Simulation summary

RbAm2F8 (C2/m) by DFT (r2SCAN) => minimum Am–F interatomic distance 2.28 Å, minimum Rb–F interatomic distance 2.86 Å
InNi₃As (Pbcm) by DFT (r2SCAN) => minimum Ni–As interatomic distance 2.34 Å, minimum Ni–In interatomic distance 2.63 Å
C₁₁H₉AgClN₃S (P-1) by r2SCAN+rVV10 => minimum C–H interatomic distance 1.08 Å, minimum C–N interatomic distance 1.29 Å, shortest C–C bond length 1.35 Å, minimum C–S interatomic distance 1.74 Å, minimum Ag–C interatomic distance 2.08 Å, minimum Ag–Cl interatomic distance 2.41 Å
RhSeBr (P2₁/m) by r2SCAN+rVV10 => minimum Rh–Se interatomic distance 2.42 Å, minimum Rh–Br interatomic distance 2.62 Å